r2SCAN+SOC run on CaScPt2Ga2 [P-3m1], Hf-for-Sc substitution, substitution level 1/6 finished: mean density of states in a window of roughly ±0.4 eV centred on EF = 0.515 states/eV per atom
PBEsol run on MgZr6Al [P4/mmm], Mn-for-Mg substitution, substitution level 1/4 (remark: doubtful) finished: net spin magnetisation per cell = 3.887 μ_B
HISS run on Cu2HgSiSe2Te2 [Fmm2], (110) facet, 5.9 Å slab finished: calculated direct gap Eg,dir = 1.042 eV
PBEsol run on Ru3Ni [P-6m2], (11-20) facet, 5.3 Å slab finished: WF = 4.53 eV